Task: estimate the EAM (force field) result for the (110) surface plane of AuPt4 [#87] (13.3 Å film).
Answer: surface energy per unit area 1.64 J m-2

Task: estimate the MACE-MPA-0 (machine-learned potential) result for the (10-10) surface plane of RhMg2Si [#194] (7.2 Å film).
Answer: surface energy per unit area 1.30 J m-2

Task: estimate the r2SCAN+SOC result for the (100) surface plane of Zn2MgSSe2 [#119] (4.0 Å film) (remark: doubtful: it includes the strain energy of another functional's geometry).
Answer: surface energy per unit area 0.40 J m-2

Task: estimate the DFT-HSE06 result for the (100) surface plane of AuPtW [#129] (6.9 Å film) (remark: doubtful: it includes the strain energy of another functional's geometry).
Answer: surface energy per unit area 2.30 J m-2

Q: What does DFT-r2SCAN give for the (110) surface plane of CuRuNb [#107] (11.4 Å film)?
A: The surface energy per unit area is 2.15 J m-2.

Task: estimate the DFT (LDA) result for the (11-20) surface plane of ordered Zr0.75Ti0.25As [#156] (3.7 Å film) (remark: doubtful: it includes the strain energy of another functional's geometry).
Answer: surface energy per unit area 1.31 J m-2

Task: estimate the BEEF-vdW result for the (110) surface plane of In4Pd5Hf [#123] (9.4 Å film) (remark: doubtful: it includes the strain energy of another functional's geometry).
Answer: surface energy per unit area 0.85 J m-2

Q: What does DFT-r2SCAN give for the (110) surface plane of BiRuSc2 [#123] (6.9 Å film)?
A: The surface energy per unit area is 1.23 J m-2.

Q: What does DFT-PBEsol give for the (110) surface plane of InCoRhSc [#216] (11.0 Å film)?
A: The surface energy per unit area is 1.74 J m-2.

Q: What does DFT-PBEsol give for the (010) surface plane of Pb2RuKO6 [#14] (6.3 Å film)?
A: The surface energy per unit area is 0.32 J m-2.

Task: estimate the DFT-PBEsol result for the (100) surface plane of MgLiCl2Br [#11] (12.5 Å film).
Answer: surface energy per unit area 0.22 J m-2

Task: estimate the PET-OMAD-S (machine-learned potential) result for the (101) surface of CaIr2Zn4 [I4/mmm] (12.3 Å film).
Answer: surface energy per unit area 1.51 J m-2

Q: What does DFT-HSE06 give for the (100) surface plane of FeRu2V5 [#139] (4.1 Å film) (remark: doubtful: it includes the strain energy of another functional's geometry)?
A: The surface energy per unit area is 3.00 J m-2.

Q: What does PET-OMAD-S (machine-learned potential) give for the (10-10) surface plane of Mo3V3Sb2 [#155] (10.1 Å film)?
A: The surface energy per unit area is 2.21 J m-2.

Q: What does PET-OMat-S (machine-learned potential) give for the (11-20) surface plane of WPdP2 [#194] (8.5 Å film)?
A: The surface energy per unit area is 1.47 J m-2.

Task: estimate the DFT-HSE06 result for the (100) surface of Sc3Zn7Ga2 [C2/m] (4.2 Å film) (remark: doubtful: it includes the strain energy of another functional's geometry).
Answer: surface energy per unit area 1.07 J m-2

Q: What does DFT-PBEsol give for the (11-20) surface plane of Zn3BeS2Se2 [#160] (9.5 Å film)?
A: The surface energy per unit area is 0.47 J m-2.

Q: What does DFT-PBEsol give for the (100) surface plane of MoGeSi [#129] (3.4 Å film)?
A: The surface energy per unit area is 2.13 J m-2.

Task: estimate the MACE-MPA-0 (machine-learned potential) result for the (110) surface plane of AuPdSc2 [#123] (7.0 Å film).
Answer: surface energy per unit area 1.01 J m-2

Q: What does DFT-PBEsol give for the (100) surface plane of Ga2MgGeN4 [#121] (4.6 Å film)?
A: The surface energy per unit area is 3.01 J m-2.

Task: estimate the HISS result for the (010) surface plane of Bi2ZnF8 [#12] (3.7 Å film) (remark: doubtful: it includes the strain energy of another functional's geometry).
Answer: surface energy per unit area 0.35 J m-2

Task: estimate the BLYP result for the (110) surface plane of PdRhScMg [#216] (11.2 Å film) (remark: doubtful: it includes the strain energy of another functional's geometry).
Answer: surface energy per unit area 1.02 J m-2

Task: estimate the DFT-PBEsol result for the (10-10) surface plane of In4Rh2IrBa [#166] (3.9 Å film).
Answer: surface energy per unit area 1.06 J m-2

Q: What does r2SCAN+rVV10 give for the (100) surface of SrPdAuSi2 [I-4m2] (8.7 Å film) (remark: doubtful: it includes the strain energy of another functional's geometry)?
A: The surface energy per unit area is 1.20 J m-2.